DFT results

1. Sc4AuC2Bi in P-6m2, no. 187: r²SCAN intraband plasma frequency 3.83 eV, root-mean-square Fermi velocity 5.08 ×10⁵ m/s, λ × ρ_0 20.6 ×10⁻¹⁶ Ω m², smallest principal plasma frequency 1.01 eV, maximum plasma frequency 4.64 eV, product of resistivity and electron mean free path along the most favourable axis 14.3 ×10⁻¹⁶ Ω m²
2. LaMg11Al in C2/m: r²SCAN intraband plasma frequency 4.22 eV, root-mean-square Fermi velocity 6.60 ×10⁵ m/s, λ × ρ_0 19.8 ×10⁻¹⁶ Ω m², smallest principal plasma frequency 3.58 eV, maximum plasma frequency 5.21 eV, product of resistivity and electron mean free path along the most favourable axis 13.8 ×10⁻¹⁶ Ω m²
3. GaRuY2 in P4/mmm, no. 123: r²SCAN intraband plasma frequency 4.51 eV, root-mean-square Fermi velocity 6.20 ×10⁵ m/s, λ × ρ_0 15.9 ×10⁻¹⁶ Ω m², smallest principal plasma frequency 4.48 eV, maximum plasma frequency 4.57 eV, product of resistivity and electron mean free path along the most favourable axis 15.7 ×10⁻¹⁶ Ω m²
4. Fe2Ti3 in P4/mmm, no. 123: r²SCAN intraband plasma frequency 3.14 eV, root-mean-square Fermi velocity 3.04 ×10⁵ m/s, λ × ρ_0 17.7 ×10⁻¹⁶ Ω m², smallest principal plasma frequency 2.26 eV, maximum plasma frequency 3.49 eV, product of resistivity and electron mean free path along the most favourable axis 14.3 ×10⁻¹⁶ Ω m²
5. Zr2ScBa3O9 in P-3m1, no. 164: r²SCAN intraband plasma frequency 1.45 eV, root-mean-square Fermi velocity 1.86 ×10⁵ m/s, λ × ρ_0 46.4 ×10⁻¹⁶ Ω m², smallest principal plasma frequency 1.33 eV, maximum plasma frequency 1.50 eV, product of resistivity and electron mean free path along the most favourable axis 43.4 ×10⁻¹⁶ Ω m²
6. Ga2InLa4 in R-3m, no. 166: r²SCAN intraband plasma frequency 2.55 eV, root-mean-square Fermi velocity 2.67 ×10⁵ m/s, λ × ρ_0 21.7 ×10⁻¹⁶ Ω m², smallest principal plasma frequency 2.37 eV, maximum plasma frequency 2.64 eV, product of resistivity and electron mean free path along the most favourable axis 20.7 ×10⁻¹⁶ Ω m²
7. InHfMg2 in P4/mmm, no. 123: r²SCAN intraband plasma frequency 4.40 eV, root-mean-square Fermi velocity 6.24 ×10⁵ m/s, λ × ρ_0 17.3 ×10⁻¹⁶ Ω m², smallest principal plasma frequency 4.33 eV, maximum plasma frequency 4.43 eV, product of resistivity and electron mean free path along the most favourable axis 16.8 ×10⁻¹⁶ Ω m²
8. YSc8 in I4/mmm: r²SCAN intraband plasma frequency 2.91 eV, root-mean-square Fermi velocity 3.00 ×10⁵ m/s, λ × ρ_0 18.7 ×10⁻¹⁶ Ω m², smallest principal plasma frequency 2.69 eV, maximum plasma frequency 3.30 eV, product of resistivity and electron mean free path along the most favourable axis 14.4 ×10⁻¹⁶ Ω m²